Simulation summary

amorphous InGaZnO4, In atom (bonded to 6 O; 2.65 Å from the defect) at an O vacancy holding two H (charge +2; as one H on metal and a hydroxyl; the missing O was bonded to 3 In and 1 Zn; nearest metals In at 1.8 Å, Zn at 2.0 Å, In at 2.4 Å, In at 2.6 Å and Ga at 3.5 Å)
functional: LAK on r2SCAN geometries
remark: such values missed their lab check, which had only other elements; a learned potential made the glass; includes a lasting rearrangement of the glass
¹¹⁵In quadrupolar coupling constant C_Q: -397 MHz